Computed values

Compound; Space group; Method; Result
CsRuSiO5; P4/nmm; r²SCAN; "maximum on-site magnetic moment 1.27 Bohr magnetons; saturation magnetisation μ_0M_s 0.00 T; energetic preference for ferromagnetism over the lowest-lying alternative ordering -20 meV per magnetic atom"
MnGa4P5; I-4; r²SCAN; "maximum on-site magnetic moment 3.70 Bohr magnetons; saturation magnetisation μ_0M_s 0.23 T; absolute spin polarisation at the Fermi level 100 %; energetic preference for ferromagnetism over the lowest-lying alternative ordering 67 meV per magnetic atom"